Calculations on a neutral Ru-on-Ti antisite (site 3 of 3) in Ti3Ta2NbRu6 [I4mm] (24-atom cell) with r²SCAN+SOC yield an electronic density of states near the Fermi level (within about 0.4 eV) of 0.585 states/eV per atom. Calculations on orthorhombic Sr2Ga3 [Fdd2, No. 43] with r²SCAN+SOC yield an electronic density of states near the Fermi level (within about 0.4 eV) of 0.484 states/eV per atom. With BEEF-vdW, we obtain for a neutral Ni vacancy (site 2 of 3) in Fe4PtNi3 [P4/mmm] (32-atom cell) an electronic density of states near the Fermi level (within about 0.4 eV) of 0.784 states/eV per atom, a spin polarization near the Fermi level of -52.51 %, a net μ_spin per cell of 52.6 μ_B and a highest spin moment of any atom of 2.781 μ_B. With PBEsol, we obtain for a vanadium substitutional on W in tetragonal Nb3WMo4 [P4/mmm, No. 123] (1-in-4 replacement) an electronic density of states near the Fermi level (within about 0.4 eV) of 0.600 states/eV per atom. With HISS, we obtain for the Co_{Ni} defect in orthorhombic MgNiSi [Pnma, No. 62] (1-in-8 replacement) an electronic density of states near the Fermi level (within about 0.4 eV) of 0.241 states/eV per atom. Calculations on hexagonal ScAuSi [P-6m2, No. 187] with r²SCAN-L (remark: doubtful: the average over energy may be far from the value at the Fermi level itself, and can even change the other way) yield an electronic density of states near the Fermi level (within about 0.4 eV) of 0.420 states/eV per atom. With r²SCAN+SOC, we obtain for the neutral Ga_{Mg} defect (12-fold site) in monoclinic Mg4CuGa [C2/c, No. 15] (supercell of 24 atoms) an electronic density of states near the Fermi level (within about 0.4 eV) of 0.338 states/eV per atom. Calculations on the neutral v_{Al} defect (site 1 of 3) in tetragonal MoRu4Al3 [P4/mmm, No. 123] (supercell of 32 atoms) with OFR2 yield an electronic density of states near the Fermi level (within about 0.4 eV) of 0.573 states/eV per atom. Calculations on the neutral v_{Ti} defect in trigonal Ti2TaB6 [P-31m, No. 162] (supercell of 54 atoms) with HSE06 yield an electronic density of states near the Fermi level (within about 0.4 eV) of 0.154 states/eV per atom. With PBEsol, we obtain for orthorhombic Mg6AgAl [Fmmm, No. 69] an electronic density of states near the Fermi level (within about 0.4 eV) of 0.410 states/eV per atom. With PBEsol, we obtain for a neutral Ga vacancy (6-fold site) in YPtGa4 [P21/m] (24-atom cell) an electronic density of states near the Fermi level (within about 0.4 eV) of 0.307 states/eV per atom. With PBEsol, we obtain for the S_{N} defect in orthorhombic Nb2CN [Imm2, No. 44] (25% S-doped) an electronic density of states near the Fermi level (within about 0.4 eV) of 0.454 states/eV per atom. With vdW-DF, we obtain for tetragonal Ba3LaAu4 [P4/mmm, No. 123] an electronic density of states near the Fermi level (within about 0.4 eV) of 0.749 states/eV per atom. Calculations on tetragonal YAuGa6 [P4/mmm, No. 123] with r2SCAN yield an electronic density of states near the Fermi level (within about 0.4 eV) of 0.240 states/eV per atom. With BLYP, we obtain for the Cu_{Au} defect (site 1 of 3) in orthorhombic Pd2Au5Ag [Pbam, No. 55] (1-in-20 replacement) an electronic density of states near the Fermi level (within about 0.4 eV) of 0.318 states/eV per atom. With BEEF-vdW, we obtain for monoclinic La4PdPt3Si4 [C2, No. 5] an electronic density of states near the Fermi level (within about 0.4 eV) of 0.661 states/eV per atom.